Calculated properties

We ran HSE06 on r2SCAN geometries on the recoil ejection of H from the surface of initially clean asymmetric-dimer Si(100)-p(2×2) with HCl added to a coverage of 0.8 × 10¹⁴ cm⁻² (kick along the outward normal to the H atom, which has 1 H-Si bond to the surface and lies 0.49 Å below the highest atom, 1.18 nm² cell at 0 K) (remark: the same calculation in r2SCAN missed its lab check on differences between elements' cohesive energies) and found that its frozen-atom removal energy (to take neutral H far away with every atom frozen) is 3.47 eV.

When the recoil ejection of SiHO2 from the surface of Si0.5Ge0.5(100)-2×1:H (one per dimer atom) + O (6.5 per nm²) (kick along the outward normal to the group SiHO2 as a whole with ligands that it shared with its neighbours, which has 1 Si-O, 1 O-Ge and 1 O-Si bonds to the surface and whose Si lies 1.21 Å below the highest atom, 1.22 nm² cell at 0 K) is calculated with PBEsol on r2SCAN geometries (remark: not checked against measurements), the frozen-atom removal energy (to take neutral SiHO2 far away with every atom frozen) is 11.58 eV.

When the recoil ejection of HfF4 from the surface of (001)-oriented fluorinated monoclinic HfO2 with 7.6 bridging F per nm², then modified by 0.9 exchanges per nm² of O for 2 F (kick along the outward normal to the group HfF4 as a whole with ligands that it shared with its neighbours, which has 3 Hf-O and 3 F-Hf bonds to the surface and whose Hf lies 1.70 Å below the highest atom, 1.06 nm² cell at 0 K) is calculated with r2SCAN+rVV10 on r2SCAN geometries (remark: not checked against measurements), the frozen-atom removal energy (to take neutral HfF4 far away with every atom frozen) is 12.03 eV.

We ran HSE06 on r2SCAN geometries on the recoil ejection of H from the surface of amorphous SiO2 with 2.1 OSiMe3 and 2.1 OH groups per nm² (kick along the outward normal to the H atom, which has 1 H-O bond to the surface and lies 3.80 Å below the highest atom, 1.45 nm² cell at 0 K) (remark: not checked against measurements; a learned potential made the glass) and found that its frozen-atom removal energy (to take neutral H far away with every atom frozen) is 5.60 eV.

When the recoil ejection of AlF from the surface of F-bearing amorphous Al2O3, rearranged (kick along the outward normal to the group AlF as a whole with ligands that it shared with its neighbours, which has 3 Al-O and 1 F-Al bonds to the surface and whose Al lies 2.74 Å below the highest atom, 1.11 nm² cell at 0 K) is calculated with r2SCAN+rVV10 on r2SCAN geometries (remark: not checked against measurements; a learned potential made the glass), the frozen-atom removal energy (to take neutral AlF far away with every atom frozen) is 13.47 eV.

We ran RPBE on r2SCAN geometries on the recoil ejection of CuBr from the surface of (111) surface of copper, initially bare, with 4.6 bromine atoms added per square nanometer (kick along the outward normal to the group CuBr as a whole with ligands that it shared with its neighbours, which has 9 Cu-Cu and 2 Br-Cu bonds to the surface and whose Cu lies 2.02 Å below the highest atom, 0.66 nm² cell at 0 K) (remark: the same calculation in r2SCAN missed its lab check on differences between elements' cohesive energies) and found that its frozen-atom removal energy (to take neutral CuBr far away with every atom frozen) is 3.18 eV.